Computed values

tetragonal YAl$_8$ (space group I4/mmm) by r2SCAN -> interband ε$_2$ averaged over 800–2500 nm 86